Q: What does r2SCAN meta-GGA give for CrGa4Ge (C2/m, No. 12)?
A: The heat of formation is -0.03 eV/atom.

Q: What does DFT (PBEsol) give for ordered MnGe0.5Si0.5 (P21, No. 4)?
A: The heat of formation is -0.31 eV/atom.

Q: What does r2SCAN meta-GGA give for Na4WO5 (C2/c, No. 15)?
A: The heat of formation is -2.10 eV/atom.

Q: What does r2SCAN meta-GGA give for SrHf2CoP4 (C2/m, No. 12)?
A: The heat of formation is -1.07 eV/atom.

Q: What does r2SCAN meta-GGA give for Zn3WO5 (P1, No. 1)?
A: The heat of formation is -1.74 eV/atom.

Task: estimate the r2SCAN meta-GGA result for WCu (P-1, No. 2).
Answer: heat of formation 0.05 eV/atom

Task: estimate the B3LYP result for HfTaN3 (Cmcm, No. 63).
Answer: heat of formation -1.38 eV/atom

Task: estimate the r2SCAN meta-GGA result for Mn9CoGe4 (I222).
Answer: heat of formation -0.16 eV/atom

Q: What does r2SCAN meta-GGA give for Mn3CoGa2 (Cmmm, No. 65)?
A: The heat of formation is -0.25 eV/atom.

Q: What does r2SCANh give for BaTiS3 (Cc)?
A: The heat of formation is -1.99 eV/atom.

Task: estimate the r2SCAN+rVV10 result for Au2Sn2O3 (P1).
Answer: heat of formation -1.23 eV/atom

Q: What does r2SCAN meta-GGA give for Zr3MoN6 (P42/nnm, No. 134)?
A: The heat of formation is -1.16 eV/atom.

Q: What does HSE06 hybrid DFT give for YbBeCl4 (Pnna, No. 52)?
A: The heat of formation is -2.01 eV/atom.

Q: What does r2SCAN meta-GGA give for LaYMo2N6 (Pbcn, No. 60)?
A: The heat of formation is -1.13 eV/atom.

Task: estimate the r2SCAN+rVV10 result for TiRu2P3 (Pnma) (no spin).
Answer: heat of formation -0.81 eV/atom

Q: What does r2SCAN+U give for LiMo2O4 (Imma)?
A: The heat of formation is -2.02 eV/atom.